Simulation summary

Q: What does r2SCAN give for AuZrMg<sub>2</sub> in C2/m, monoclinic?
A: The mass per unit volume is 6.76 g/cm3, the decomposition energy (negative if stable) is 82 meV/atom, the cohesive energy is 3.47 eV atom⁻¹ and the density of states at the Fermi energy is 0.45 per eV per atom.

Task: estimate the r2SCAN result for Dy<sub>2</sub>Eu<sub>3</sub>Si<sub>3</sub> in Pnma, orthorhombic.
Answer: mass per unit volume 6.69 g/cm3, decomposition energy (negative if stable) 89 meV/atom and density of states at the Fermi energy 0.71 per eV per atom

Q: What does r²SCAN+rVV10 give for TiCuTeO<sub>5</sub> in P-1, triclinic?
A: The net magnetic moment μ is 0.00 μB/atom.

Q: What does r2SCAN give for the (0001) IrFeMn<sub>2</sub> surface in P3<sub>1</sub>21, trigonal?
A: The surface formation energy is 1.95 J m-2.

Task: estimate the r²SCAN+rVV10 result for Nb<sub>2</sub>GaAgS<sub>5</sub> in Pmn2<sub>1</sub>, orthorhombic.
Answer: mass per unit volume 5.12 g/cm3, decomposition energy (negative if stable) 39 meV/atom and cohesive energy 4.90 eV atom⁻¹

Q: What does r2SCAN give for Co2P in Fm-3m?
A: The mass per unit volume is 7.43 g/cm3, the cohesive energy is 4.73 eV atom⁻¹ and the density of states at the Fermi energy is 0.445 per eV per atom.
Experimentally, Co2P (Pnma) has a density of 7.55 g/cm³ (X-ray).

Task: estimate the r2SCAN result for AlLa<sub>2</sub>N<sub>3</sub> in Pnma, orthorhombic.
Answer: net magnetic moment μ 0.00 μB/atom

Q: What does r2SCAN give for Zn<sub>4</sub>IrC<sub>3</sub> in P-3m1, trigonal?
A: The average volume per atom is 13.4 Å³ per atom.

Q: What does r2SCAN give for Sn<sub>5</sub>Ge<sub>4</sub> in C2/m, monoclinic?
A: The average volume per atom is 29.5 Å³ per atom.

Q: What does r2SCAN give for Sr<sub>3</sub>P<sub>2</sub> in Pnma, orthorhombic?
A: The average volume per atom is 30.2 Å³ per atom.

Task: estimate the AMSET (on r²SCAN's bands) result for Bi<sub>2</sub>YCs<sub>3</sub>Se<sub>6</sub> in C2/m, monoclinic (light: 520, lifetime: 1, gap: HSE06, bands: semilocal).
Answer: electron mobility in the cell 9.0 cm2/V·s and hole mobility μ<sub>p</sub> in the solar cell 6.8 cm2/V·s

Q: What does HSE06 give for Li7Mn9Rh7O32 in R3m?
A: The calculated band gap E<sub>g</sub> is 2.38 eV.

Q: What does HSE06 give for B<sub>5</sub>O<sub>3</sub>N<sub>3</sub> in Ama2, orthorhombic?
A: The calculated minimum direct energy gap is 6.10 eV.

Task: estimate the r2SCAN result for Be<sub>4</sub>Mo<sub>3</sub>B<sub>4</sub> in I4/mmm, tetragonal.
Answer: average volume per atom 8.9 Å³ per atom

Task: estimate the r2SCAN result for Zn<sub>5</sub>La<sub>4</sub>P in P2/m, monoclinic.
Answer: mass per unit volume 6.17 g/cm3, decomposition energy (negative if stable) 46 meV/atom, cohesive energy 3.27 eV atom⁻¹ and density of states at the Fermi energy 0.79 per eV per atom

Q: What does r²SCAN+DMFT at 600 K with a fixed double counting give for Ni<sub>8</sub>Co in Cmcm, orthorhombic (double counting: fixed, bands: r2scan, kelvin: 600)?
A: The percentage of magnetic-ion-derived states at the poorer edge of the DMFT gap E<sub>g</sub>, reported as 0 if E<sub>g</sub> is zero or set by a wide band is 0.00 % and the site-averaged persistent magnetic moment μ_Co in DMFT is 1.03 μB.